gas-phase ion-pair formation e⁻ + GaEt2Cl → GaEt2⁺ + Cl⁻ + e⁻ by B2GP-PLYP-D3(BJ)//ωB97X-D3(BJ) (remark: not checked against measurements) -> 0 K thermochemical threshold energy 6.92 eV
the gas-phase dissociative ionization e⁻ + GeMe3(OtBu) → GeMe3⁺ + OtBu + 2 e⁻ by r2SCAN-D4//ωB97X-D3(BJ) (remark: not checked against measurements) -> 0 K thermochemical threshold energy 10.13 eV
gas-phase dissociative ionization e⁻ + MoMe(CO)2 → Mo(CO)2⁺ + CH3 + 2 e⁻ by PBE0-D3(BJ)//ωB97X-D3(BJ) (remark: not checked against measurements) -> 0 K thermochemical threshold energy 9.60 eV
gas-phase ion-pair formation e⁻ + TaMe5 → TaMe4⁺ + CH3⁻ + e⁻ by r2SCAN-D4//ωB97X-D3(BJ) (remark: not checked against measurements) -> 0 K thermochemical threshold energy 7.90 eV
gas-phase dissociative ionization e⁻ + ZrCl2(OMe)2 → ZrCl(OMe)2 + Cl⁺ + 2 e⁻ by ωB97M-V//ωB97X-D3(BJ) (remark: not checked against measurements) -> 0 K thermochemical threshold energy 18.07 eV
the gas-phase dissociative electron attachment e⁻ + ZnEt(OiPr) → ZnEt⁻ + OiPr by B2GP-PLYP-D3(BJ)//ωB97X-D3(BJ) (remark: not checked against measurements) -> 0 K thermochemical threshold energy 3.08 eV
dissociative electron attachment to gas-phase RhCl2 yielding Cl⁻ and RhCl by B2GP-PLYP-D3(BJ)//ωB97X-D3(BJ) (remark: not checked against measurements) -> 0 K thermochemical threshold energy -0.52 eV
the gas-phase dissociative ionization e⁻ + GaCl(OH) → Ga(OH)⁺ + Cl + 2 e⁻ by r2SCAN-D4//ωB97X-D3(BJ) (remark: not checked against measurements) -> 0 K thermochemical threshold energy 11.86 eV
dissociative electron capture by Zn(SH) to form Zn + SH⁻ in the gas phase by PBE0-D3(BJ)//ωB97X-D3(BJ) (remark: not checked against measurements) -> 0 K thermochemical threshold energy -0.87 eV
dissociative ionization of gaseous S(OH)2 to S(OH)⁺ + OH + 2e⁻ by electron impact by PBE0-D3(BJ)//ωB97X-D3(BJ) (remark: not checked against measurements) -> 0 K thermochemical threshold energy 12.44 eV
dissociative electron attachment to gas-phase MoCl3Br2 yielding Cl⁻ and MoCl2Br2 by r2SCAN-D4//ωB97X-D3(BJ) (remark: not checked against measurements) -> 0 K thermochemical threshold energy -1.52 eV
gas-phase dissociative electron attachment e⁻ + Zn(allyl)Me → ZnMe⁻ + allyl by ωB97M-V//ωB97X-D3(BJ) (remark: not checked against measurements) -> 0 K thermochemical threshold energy 1.64 eV
gas-phase DEA channel MoO(OH) + e⁻ → MoO + OH⁻ by CCSD(T)//ωB97X-D3(BJ) (remark: not checked against measurements; some of this molecule's thresholds have a large triples correction) -> 0 K thermochemical threshold energy 3.25 eV
gas-phase ion-pair formation e⁻ + ZnMe(CH2Ph) → ZnMe⁻ + CH2Ph⁺ + e⁻ by r2SCAN-D4//ωB97X-D3(BJ) (remark: not checked against measurements) -> 0 K thermochemical threshold energy 9.01 eV
gas-phase dissociative ionization e⁻ + Ge(O)Me2 → Ge(O)Me + CH3⁺ + 2 e⁻ by r2SCAN-D4//ωB97X-D3(BJ) (remark: not checked against measurements) -> 0 K thermochemical threshold energy 12.73 eV
the gas-phase ion-pair formation e⁻ + Pd(allyl)2 → Pd(allyl)⁺ + allyl⁻ + e⁻ by r2SCAN-D4//ωB97X-D3(BJ) (remark: not checked against measurements) -> 0 K thermochemical threshold energy 9.02 eV
the gas-phase ion-pair formation e⁻ + SiF2(NH2) → SiF2⁺ + NH2⁻ + e⁻ by CCSD(T)//ωB97X-D3(BJ) (remark: not checked against measurements) -> 0 K thermochemical threshold energy 12.57 eV
gas-phase dissociative electron attachment e⁻ + AlMe2(OCH2CF3) → AlMe(OCH2CF3) + CH3⁻ by B2GP-PLYP-D3(BJ)//ωB97X-D3(BJ) (remark: not checked against measurements) -> 0 K thermochemical threshold energy 3.53 eV
dissociative electron attachment to gas-phase TaClBr yielding Cl⁻ and TaBr by PBE0-D3(BJ)//ωB97X-D3(BJ) (remark: not checked against measurements; includes a large, rough spin-orbit shift; a ground state's spin is unsure) -> 0 K thermochemical threshold energy 1.79 eV
gas-phase dissociative ionization e⁻ + AlMe3(C2H4) → AlMe2(C2H4) + CH3⁺ + 2 e⁻ by PBE0-D3(BJ)//ωB97X-D3(BJ) (remark: not checked against measurements) -> 0 K thermochemical threshold energy 12.47 eV
dissociative ionization of gaseous AlH(NH3) to AlH⁺ + NH3 + 2e⁻ by electron impact by PBE0-D3(BJ)//ωB97X-D3(BJ) (remark: not checked against measurements) -> 0 K thermochemical threshold energy 8.71 eV
gas-phase ion-pair formation e⁻ + Mo(MeCp)(CO)(NO) → Mo(MeCp)(CO)⁺ + NO⁻ + e⁻ by B2GP-PLYP-D3(BJ)//ωB97X-D3(BJ) (remark: not checked against measurements) -> 0 K thermochemical threshold energy 10.20 eV
the gas-phase dissociative electron attachment e⁻ + ZnH(iPr) → ZnH + iPr⁻ by B2GP-PLYP-D3(BJ)//ωB97X-D3(BJ) (remark: not checked against measurements) -> 0 K thermochemical threshold energy 2.97 eV
gas-phase ion-pair formation e⁻ + GaMeF → GaMe⁺ + F⁻ + e⁻ by B2GP-PLYP-D3(BJ)//ωB97X-D3(BJ) (remark: not checked against measurements) -> 0 K thermochemical threshold energy 8.46 eV